First-principles data

InGaZnO4 quenched into the amorphous state at 270 K ps⁻¹, O atom (bonded to 1 In, 2 Ga and 1 Zn; 2.90 Å from the defect) at interstitial H (charge +1; as a hydroxyl; nearest metals Ga at 2.4 Å, Zn at 2.6 Å, Ga at 2.6 Å, In at 2.7 Å and In at 2.7 Å); LAK on r2SCAN geometries (remark: such values missed their lab check; a learned potential made the glass); electric quadrupole coupling constant C_Q of the O-17 nucleus -2.83 MHz